DFT results

HSE run on rhombohedral BaTiO3 (R3m), Gd on Ti's site finished: distance between Gd and its nearest neighbor O in the +1 charge state = 2.19 angstrom, off-center displacement of Gd (charge state +1) = 0.19 angstrom, distance between Gd and its nearest neighbor O in the -1 charge state = 2.20 angstrom, off-center displacement of Gd (charge state -1) = 0.13 angstrom
DD-RSH-CAM run on ferroelectric NbLiO3, Gd-on-Nb substitution (Gd_Nb) finished: distance between Gd and its nearest neighbor O in the +4 charge state = 2.20 angstrom, off-center displacement of Gd (charge state +4) = 0.33 angstrom, distance between Gd and its nearest neighbor O in the -2 charge state = 2.18 angstrom, off-center displacement of Gd (charge state -2) = 0.01 angstrom